DFT results

PBEsol ΔSCF on r2SCAN+rVV10 geometries run on clean C54-TiSi₂(001), surface Ti atom (bonded to H and 8 Si, and to C and Pt of the adsorbate; level with the adsorbate-free surface's top heavy atom) beside reacted Pt(MeCp)Me3 (split into C3H9Pt (on Si and Ti) and C6H7 (on Ti)), coverage 0.64 per nm² (remark: its lab check passed, but had no case like this; the thin slab distorts; the surface is metastable, as it has a lower form; other products may be lower) finished: core-level Ti 2p3/2 binding-energy shift (relative to the substrate's own line) = 0.56 eV
r2SCAN ΔSCF on r2SCAN+rVV10 geometries run on bare TiN (100) substrate, surface Ti atom (bonded to 5 N, and to C of the adsorbate; 0.1 Å above the adsorbate-free surface's top heavy atom) beside intact adsorbed Mo(CO)6, coverage 0.86 per nm² (remark: its lab check passed, but had no case like this) finished: core-level Ti 2p3/2 binding-energy shift (relative to the substrate's own line) = -0.04 eV, initial-state part of the Ti 2p3/2 shift (relative to the substrate's own line) = -0.06 eV, final-state (screening) part of the Ti 2p3/2 shift (relative to the substrate's own line) = 0.02 eV
r2SCAN ΔSCF on r2SCAN+rVV10 geometries run on bare anatase TiO2(101), surface Ti atom (bonded to 5 O, and to O of the adsorbate; 0.7 Å below the adsorbate-free surface's top heavy atom) beside intact adsorbed HCOOH, coverage 0.86 per nm² (remark: less sure for a transition metal in a compound) finished: core-level Ti 2p3/2 binding-energy shift (relative to the substrate's own line) = 0.14 eV, initial-state part of the Ti 2p3/2 shift (relative to the substrate's own line) = -0.05 eV, final-state (screening) part of the Ti 2p3/2 shift (relative to the substrate's own line) = 0.19 eV